{"compound": "CdSnZn₂Te₄", "space_group": "C2/m, #12", "method": "DFT (LDA)", "remark": "doubtful: it includes the strain energy of another functional's geometry", "formation energy per atom [eV per atom]": -0.20}
{"compound": "AgSbTe", "space_group": "C2/m, #12", "method": "DFT-PBEsol", "formation energy per atom [eV per atom]": 0.00}
{"compound": "AlNbO₄", "space_group": "Cmmm, #65", "method": "MACE-MPA-0+D3(BJ) (machine-learned potential)", "formation energy per atom [eV per atom]": -2.90}
{"compound": "Ta2SiGe3", "space_group": "P3m1", "method": "DFT-HSE06", "formation energy per atom [eV per atom]": 0.76}
{"compound": "Mg4SnZnO6", "space_group": "P-3m1", "method": "AM05", "formation energy per atom [eV per atom]": -2.15}
{"compound": "PdAl₂", "space_group": "Fm3̄m, #225", "method": "r²SCAN-L", "formation energy per atom [eV per atom]": -0.58}
{"compound": "LaMg₂Cu₂", "space_group": "I4/mmm, #139", "method": "DFT-HSE06", "formation energy per atom [eV per atom]": -0.15}
{"compound": "CsK3S2", "space_group": "P-4m2", "method": "DFT-PBEsol", "formation energy per atom [eV per atom]": -1.06}
{"compound": "Co₂AlSi₂", "space_group": "P3̄m1, #164", "method": "rSCAN", "remark": "doubtful: it includes the strain energy of another functional's geometry", "formation energy per atom [eV per atom]": -0.47}
{"compound": "ordered Ga₀.₆Al₀.₄P₀.₄Sb₀.₆", "space_group": "R3m, #160", "method": "DFT-HSE06", "remark": "doubtful: it includes the strain energy of another functional's geometry", "formation energy per atom [eV per atom]": -0.32}
{"compound": "ordered Cd₀.₃₇₅Hg₀.₆₂₅S₀.₇₅Se₀.₂₅", "space_group": "P3m1, #156", "method": "DFT-r2SCAN", "formation energy per atom [eV per atom]": -0.44}
{"compound": "NiSnO₂", "space_group": "P6₃/mmc, #194", "method": "DFT (LDA)", "remark": "not the ground state; doubtful", "formation energy per atom [eV per atom]": -1.03}
{"compound": "V₂CN", "space_group": "Amm2, #38", "method": "DFT (LDA)", "remark": "doubtful: it includes the strain energy of another functional's geometry", "formation energy per atom [eV per atom]": -0.84}
{"compound": "Sn₄Ge₇C", "space_group": "P3m1, #156", "method": "SOGGA", "formation energy per atom [eV per atom]": 0.36}
{"compound": "CuPbAsO₄", "space_group": "P1̄, #2", "method": "DFT-r2SCAN", "formation energy per atom [eV per atom]": -1.24}
{"compound": "ordered NaIn₂I₀.₅Cl₂.₅", "space_group": "C2/m, #12", "method": "SCAN", "remark": "doubtful: it includes the strain energy of another functional's geometry", "formation energy per atom [eV per atom]": -1.23}
{"compound": "MgPb₄Te₂S₂Se", "space_group": "C2/m, #12", "method": "DFT-PBEsol", "formation energy per atom [eV per atom]": -0.57}
{"compound": "In₂BSb₃", "space_group": "P3m1, #156", "method": "r²SCAN+SOC", "formation energy per atom [eV per atom]": 0.21}
{"compound": "LaNiCuSi₂", "space_group": "I4̄m2, #119", "method": "DFT-PBEsol", "formation energy per atom [eV per atom]": -0.72}
{"compound": "ordered PbSnTe₀.₅SSe₀.₅", "space_group": "Cm, #8", "method": "DFT-HSE06", "formation energy per atom [eV per atom]": -0.43}
{"compound": "ordered Ta₀.₂₅Nb₀.₇₅NO", "space_group": "Cm, #8", "method": "r²SCAN+D3(BJ)", "remark": "doubtful: it includes the strain energy of another functional's geometry", "formation energy per atom [eV per atom]": -1.98}
{"compound": "BiGaO₃", "space_group": "R3̄, #148", "method": "rVV10", "remark": "doubtful: it relaxed to a cell whose proportions differ from the given one's by over 8%", "formation energy per atom [eV per atom]": -1.59}
{"compound": "CaS₂", "space_group": "I4/mcm, #140", "method": "DFT (LDA)", "formation energy per atom [eV per atom]": -1.71}
{"compound": "NaInSiF₆", "space_group": "P312, #149", "method": "DFT (LDA)", "remark": "doubtful: it includes the strain energy of another functional's geometry", "formation energy per atom [eV per atom]": -2.95}